First-principles data

We ran ωB97M-V/SMD//B3LYP-D4 with no outer waters on the aqueous species Ta(C2O4)(OH)4⁻ (distorted octahedral, singlet, ligand bound by 2 carboxyl O; ligand, in any protonation state: oxalate) and found that its lowest Wiberg bond order from Ta to the ligand's carboxyl O is 0.40, its highest Wiberg bond order from Ta to the ligand's carboxyl O is 0.47, its lowest Wiberg bond order from Ta to hydroxide is 0.85 and its highest Wiberg bond order from Ta to hydroxide is 0.95.
We ran ωB97M-V/SMD//B3LYP-D4 with no outer waters on aqueous [Ta(C4H2O4)(OH)3(H2O)] (octahedral, singlet, ligand bound by 2 carboxyl O; ligand, in any protonation state: maleate) and found that its lowest Wiberg bond order from Ta to the ligand's carboxyl O is 0.57, its highest Wiberg bond order from Ta to the ligand's carboxyl O is 0.61, its lowest Wiberg bond order from Ta to hydroxide is 0.96, its highest Wiberg bond order from Ta to hydroxide is 0.99 and its Wiberg bond order from Ta to water is 0.29.